Computed values

trigonal Mo3VS3Se5 (space group P3m1), Te_Se (site 4 of 5), 1 out of 15
functional: DFT (LDA)
remark: doubtful: it includes the strain energy of another functional's geometry
substitution energy: 0.9 eV

trigonal WTi2SiC4 (space group P3m1), Mo_W, 1 out of 4
functional: MS-B86bl
remark: doubtful: it includes the strain energy of another functional's geometry
substitution energy: -0.1 eV

rhombohedral CrTi2ZrN4 (space group R3m), O_N (next to 3 Cr and 3 Ti), 1 out of 16
functional: DFT-r2SCAN
substitution energy: -1.7 eV

CrIr3 (space group Pm-3m), Nb substituting for Ir, 1 in 24
functional: DFT-r2SCAN
substitution energy: -0.2 eV

HfZrCS (space group P-6m2), Ge substituting for C, 1 in 8
functional: SOGGA
remark: doubtful: it includes the strain energy of another functional's geometry
substitution energy: 2.6 eV

alpha-TiAu, Re_Ti, 1 out of 16
functional: MACE-MPA-0 (machine-learned potential)
substitution energy: 1.4 eV

Nb2AlC MAX phase (space group P6_3/mmc), Y_Nb, 1 out of 16
functional: DFT-HSE06
substitution energy: 1.1 eV

MgZn5Se4Te2 (space group P31m), Sb substituting for Se (site 1 of 2), 1 in 12
functional: DFT-HSE06
remark: doubtful: it includes the strain energy of another functional's geometry
substitution energy: 3.1 eV